- Cu3Au-type TiZn₃: r²SCAN elastic shear modulus 45 GPa, tensile modulus 119 GPa
- skutterudite Ir₂Se₃Sn₃: r²SCAN elastic shear modulus 61 GPa, tensile modulus 153 GPa
- InNb₃O₉ (Cc): r²SCAN elastic shear modulus 63 GPa, tensile modulus 161 GPa
- olivine-type Mg₂S₄Si: r²SCAN elastic shear modulus 33 GPa, tensile modulus 85 GPa